compound & space group & system & theory & result \\
\hline
HfZr2TiO8 & P-42m & -1.5% uniaxial strain along [001] & GGA-PBEsol & lattice constant a 5.068 Å; lattice constant c 4.958 Å; density 6.999 g/cm³; mean distance to the nearest neighbour 1.980 Å; shortest distance from Zr to its first shell of neighbours 2.104 Å; longest distance from Zr to its first shell of neighbours 2.292 Å \\
tetragonal magnesium scandium niobium oxide (Mg$_4$ScNbO$_8$) & I$\bar{4}$, No. 82 & - & GGA-PBE & volume 13.8 Å³/atom \\
anti-PbCl2-type Cs$_2$Se & - & started as Pnma & r²SCAN & energy relative to the Fdd2 structure -66.21 meV/atom \\
orthorhombic Ag-Cu-Sn compound Ag$_3$Cu$_3$Sn$_2$ & Pmm2, No. 25 & - & MACE-MPA-0 (machine-learned potential) & lowest optical phonon at the zone centre (negative if imaginary) 58.02 cm⁻¹ \\